Calculated properties

When a pair made of niobium substituting for hafnium and an oxygen vacancy defect (Nb_Hf–Vac_O) in monoclinic HfO2 (No. 14) (charge -2, spin 1/2, on the O site with 4 Hf at a mean 2.20 Å, about C1 symmetry, nucleus: Hf with 7 O at 2.04 to 2.28 Å, 3.45 Å from the atom with the most spin) is calculated with HSE06 hybrid DFT (remark: hardly checked against measurements for such a metal; the isotropic part lacks core polarization), the ¹⁷⁷Hf isotropic hyperfine parameter a_iso is 15.0 MHz and the ¹⁷⁷Hf anisotropic hyperfine parameter b (A∥ = a + 2b) is 0.40 MHz.